AuSrGe3 (space group I4mm) / r2SCAN+rVV10 / E_form -0.4 eV per atom
rock-salt PbSe (space group Fm-3m) / evGW@r2SCAN / calculated band gap E_g 0.8 eV [experiment: band gap = 0.27 eV (approximate)]
ZnAg2SiS2Te2 (space group Fmm2) / r2SCAN+SOC / calculated band gap E_g 0.2 eV
CoMn2Ge (space group F-43m) / MACE-MPA-0 (machine-learned potential) / average volume per atom 12 Å³/atom
RuSrTeO6 (space group P312), -0.8% axial strain in the [0001] direction / PBEsol+DMFT / largest lasting magnetic moment of any d shell in the paramagnetic regime 1.725 μ_B / maximum short-time (τ = 0) d-shell moment 2.077 μ_B
K3FrBr4 (space group Cmmm) / r2SCAN+SOC / average volume per atom 40 Å³/atom
Ru3Ta2La (space group P4/mmm) / r²SCAN / average volume per atom 18 Å³/atom
Al2PdCuSc2 (space group C2/m) / HSE06 / density of states within about 0.2 eV of the Fermi energy 0.483 states/eV per atom